First-principles data

Compound & System & Functional & Remark & Lattice constant a [Å] \\
\hline
cubic zinc-blende ZnO with 16.7% of the cations substituted by Li and 16.7% by In & no applied stress, one SQS realization with cell contents Zn$_{32}$Li$_{8}$In$_{8}$O$_{48}$ & DFT-LDA & not checked against measurements & 4.533 \\